Computed values

At the hybrid DFT (HSE06) level, a Ge–N defect pair (GeSi–NO) in alpha-quartz SiO₂ (charge +1, spin 1, about C1 symmetry, nucleus: O with 1 Si at 1.63 Å and 1 Ge at 1.70 Å, 2.89 Å from the atom with the most spin) shows an isotropic ¹⁷O hyperfine coupling a of 0.30 MHz, an axial ¹⁷O hyperfine coupling b (A∥ = a + 2b) of -1.96 MHz, a quadrupole coupling eQVzz/h of ¹⁷O of -7.18 MHz, a field-gradient asymmetry η of 0.38, a net spin on the atom (in its Voronoi cell) of 0.021 electrons and a net p spin on the atom (in its PAW sphere) of 0.019 electrons.